Simulation summary

1. InP (F-43m) with Sb replacing 1.56% of the P atoms (3.1×10²⁰ cm⁻³), periodic array of neutral dopants, at the undoped r2SCAN+rVV10 lattice, no spin-orbit coupling: TASK on r2SCAN geometries (remark: the same calculation in HSE06 missed its lab check) computed doping-induced change in the separation of the host-like conduction and valence band edges -0.032 eV
2. amorphous gallium zinc oxide with an atomic Ga:Zn ratio of 1:5, Ga atom (bonded to 4 O at 1.80 to 1.92 Å), defect-free, quenched sample 3: r2SCAN with semicore states (remark: such values missed their lab check; a learned potential made the glass) ⁷¹Ga NMR quadrupolar coupling parameter C_Q 13.7 MHz